When the gas-phase dissociation HfCl4(C2H4) → HfCl4 + C2H4 is calculated with PBE0-D3(BJ)//ωB97X-D3(BJ) (remark: not checked against measurements), the energy required to break the bond at T = 0 K is 0.21 eV.
When a surface O atom (bonded to H and Ir, and to Si of the adsorbate; 1.0 Å above the adsorbate-free surface's top heavy atom) beside reacted SiHMe3 (split into C3H9Si (on O) and H (on O)) on Ir(111) with a quarter monolayer of O adsorbed at fcc hollows in a (2×2) pattern (coverage 0.98 per nm²) is calculated with RPBE ΔSCF on r2SCAN+rVV10 geometries (remark: its lab check passed, but had no case like this; other products may be lower), the Fermi-referenced O 1s XPS binding energy calibrated to a single measured peak is 532.06 eV.